Computed values

1. ilmenite-type LiNbO3 [R-3], (10-11) surface, 17.3 Å film: PBE electron affinity (EA) 3.71 eV; vs experiment: LiNbO3 (R3c): electron affinity 1.5 eV
2. MoW₂S₄Se₂, 2D slab: HSE06@PBE electron affinity (EA) 3.59 eV
3. AlBN2, Zn substituting for B in a sheet, 1 in 8: HSE06 electron affinity (EA) 5.47 eV
4. Ga4AlP5 [I-4m2], (100) surface, 7.7 Å film: PBEsol electron affinity (EA) 4.29 eV
5. tetragonal titanium vanadium oxide (TiVO₄) [No. 119], (100) surface plane, 5.7 Å film: r2SCAN (remark: doubtful) electron affinity (EA) 4.80 eV
6. rhombohedral Bi₂Te₂S [No. 166], 2D slab, 1 layer: LDA electron affinity (EA) 4.71 eV
7. monoclinic W₃S₅Te [No. 8], 2D slab, 1 layer: PBEsol (remark: doubtful) electron affinity (EA) 3.44 eV
8. trigonal GaBNSb(112̄0) surface [No. 156], 3.4 Å film: vdW-DF-cx electron affinity (EA) 3.15 eV
9. trigonal Ga₂InSb₂As(112̄0) surface [No. 156], 8.6 Å film: PBEsol electron affinity (EA) 4.01 eV
10. monoclinic SnGeS₂Se₂ [No. 6], 2D slab, 2 layers: revPBE+D3(BJ) (remark: doubtful) electron affinity (EA) 5.35 eV
11. Ga2Al3As5 [Cm], (11-20) surface, 8.0 Å film: HSE06 electron affinity (EA) 3.88 eV
12. SnBiSbTe4 [R3m], sheet, 2 layers: rev-vdW-DF2 (remark: doubtful) electron affinity (EA) 4.53 eV
13. Ga3PAs2 [P63mc], (10-10) surface, 6.8 Å film: r2SCAN+D3(BJ) electron affinity (EA) 3.83 eV
14. YLuO3 [P3m1], (11-20) surface, 7.2 Å film: PBEsol electron affinity (EA) 1.68 eV
15. chalcopyrite copper gallium diselenide(110) surface, 5.9 Å film: LDA electron affinity (EA) 4.89 eV; vs experiment: CuGaSe2 (I-42d): electron affinity 4 eV
16. AuBr [P42/ncm], sheet, 2 layers: PBEsol+D3(BJ) electron affinity (EA) 3.61 eV
17. zinc-blende InP [F-43m], (110) surface, 10.4 Å film: PW91 electron affinity (EA) 4.13 eV; vs experiment: electron affinity 4.38 eV (single crystal, (110) face, photoelectric threshold minus gap)
18. trigonal zirconium tin selenide (ZrSn₃Se₈) [No. 164], 2D slab, 2 layers: r2SCAN+D3(BJ) electron affinity (EA) 5.80 eV
19. baddeleyite-type titanium dioxide(100) surface [No. 14], 9.4 Å film: rev-vdW-DF2 electron affinity (EA) 5.53 eV; vs experiment: TiO2 (rutile, P42/mnm): electron affinity 4 eV (single crystal, vacuum-reduced n-type, derived using Au work function 4.9 eV, Au Schottky barrier height)
20. trigonal ordered ZnS₀.₅Se₀.₅(112̄0) surface [No. 156], 4.0 Å film: PBEsol+D3(BJ) electron affinity (EA) 3.08 eV
21. tetragonal ordered K₀.₅Na₀.₅H(110) surface [No. 123], 15.4 Å film: PBEsol electron affinity (EA) 1.09 eV
22. carbon (C), P_C defect in a sheet, 1 in 32: PBEsol electron affinity (EA) 4.32 eV
23. orthorhombic CdCaS₂O₈(010) surface [No. 38], 6.9 Å film: PBEsol electron affinity (EA) 3.76 eV
24. MoSeTe [P-3m1], sheet, 2 layers: r2SCAN electron affinity (EA) 4.46 eV
25. silicon-I(111) surface, 15.7 Å film, hydrogen-capped: LAK electron affinity (EA) 3.54 eV
26. orthorhombic indium gallium phosphide (In₂GaP₃) [No. 44], (010) surface plane, 18.2 Å film: PBEsol electron affinity (EA) 4.05 eV
27. monoclinic ordered Hf₀.₅Ti₀.₅O₂(001) surface [No. 14], 10.4 Å film: PBE electron affinity (EA) 3.85 eV
28. Ag2O3 [Fdd2], (010) surface, 9.7 Å film: PBE electron affinity (EA) 6.41 eV
29. trigonal HgCdSTe(112̄0) surface [No. 156], 6.6 Å film: PBEsol electron affinity (EA) 4.23 eV
30. monoclinic Ge₅SSe₂Te₂(010) surface [No. 8], 8.0 Å film: LDA electron affinity (EA) 4.46 eV
31. trigonal ordered Mg₀.₅Cd₀.₅S(112̄0) surface [No. 156], 8.1 Å film: r2SCAN+rVV10 electron affinity (EA) 3.63 eV
32. trigonal ZnHg₂S₂Se(112̄0) surface [No. 156], 10.4 Å film: PBE+D3(BJ) electron affinity (EA) 4.77 eV